According to r²SCAN, rhombohedral Sc₃Sb₂ in R3̄m has a ΔEf of -0.78 eV/atom.

According to SevenNet-l3i5 (machine-learned potential), monoclinic Al₃GaGeO₈ in Cm has a ΔEf of -2.47 eV/atom.

At the PBEsol level, rhombohedral BaPdCuSi in R3m shows a ΔEf of -0.50 eV/atom.

According to PBEsol, Be4SeTe3 in P-4m2 has a ΔEf of -0.43 eV/atom.

According to HSE06, rhombohedral B₄PBiSb₂ in R3m (remark: doubtful: it includes the strain energy of another functional's geometry) has a ΔEf of 0.37 eV/atom.

At the PBEsol level, cubic CaAg₂Sn in Fm3̄m shows a ΔEf of -0.37 eV/atom.

According to optB88-vdW, tetragonal RbNa₂CuS₂ in I4/mmm has a ΔEf of -1.05 eV/atom.

According to PET-OMat-S (machine-learned potential), tetragonal Mg₅CdPt₄Au₂ in I4/mmm has a ΔEf of -0.68 eV/atom.

According to PBEsol, tetragonal Nb₂VZn in P4/mmm has a ΔEf of 0.00 eV/atom.

According to r²SCAN, monoclinic Ba₂CdCaSe₄ in P2/m has a ΔEf of -1.87 eV/atom.

According to r²SCAN, In2Ga2NAs3 in Cm has a ΔEf of -0.27 eV/atom.

At the WC level, tetragonal Y₂IrNiB₂N₂ in P4̄m2 (remark: doubtful: it includes the strain energy of another functional's geometry) shows a ΔEf of -1.26 eV/atom.

At the r²SCAN level, trigonal Ag₂ZrF₆ in P3̄1m shows a ΔEf of -2.76 eV/atom.

According to SCAN+rVV10, tetragonal Hf₅NbPd₂ in I4/mmm (remark: doubtful: it includes the strain energy of another functional's geometry) has a ΔEf of -0.38 eV/atom.

According to rVV10, monoclinic Au₂CS₃ in P2₁/m has a ΔEf of 0.08 eV/atom.

At the PBEsol+D3(BJ) level, orthorhombic GaBiSe₄ in Cmmm shows a ΔEf of 0.02 eV/atom.

According to HSE06, tetragonal Zr₄NiCu₃ in P4/mmm has a ΔEf of -0.11 eV/atom.

At the RPA@r2SCAN level, ScNaSe2 in R3m shows a ΔEf of -1.73 eV/atom.

According to HSE06, monoclinic Mg₃ZnHg₂O₆ in Pm has a ΔEf of -1.69 eV/atom.

According to r2SCAN+rVV10, trigonal Y₂Pt₃CuAl₂ in P3m1 has a ΔEf of -1.06 eV/atom.

At the PBEsol level, spinel magnesium indium oxide shows a ΔEf of -1.93 eV/atom.

According to r²SCAN, fergusonite yttrium niobate has a ΔEf of -3.47 eV/atom.

At the PBEsol level, monoclinic YInGaAlAs₄ in Pm shows a ΔEf of -0.40 eV/atom.

At the HSE06 level, cubic YCo₄Ga in F4̄3m shows a ΔEf of -0.28 eV/atom.

At the PET-MAD-S 1.6 (machine-learned potential) level, V4Ru6ZnIn in I4/mmm shows a ΔEf of -0.32 eV/atom.

At the SOGGA11 level, tetragonal Ir₂Ni₄In₂BC in I4/mmm shows a ΔEf of -0.13 eV/atom.

According to r²SCAN, monoclinic InAlGaP₂Sb in Cm has a ΔEf of -0.33 eV/atom.

According to r2SCAN+rVV10, InSnCrF6 in P3 (remark: doubtful) has a ΔEf of -2.58 eV/atom.

According to GAM, tetragonal CaPdAl₆ in P4/mmm (remark: doubtful: it relaxed to a cell whose proportions differ from the given one's by over 8%) has a ΔEf of 0.17 eV/atom.

According to PBEsol, GaGe5 in P-6m2 has a ΔEf of 0.23 eV/atom.

At the PET-OMat-S (machine-learned potential) level, 2H-niobium diselenide (remark: doubtful: it includes the strain energy of another functional's geometry) shows a ΔEf of -0.83 eV/atom.

At the MACE-MPA-0 (machine-learned potential) level, hexagonal YNi₃Ag₂ in P6/mmm shows a ΔEf of -0.09 eV/atom.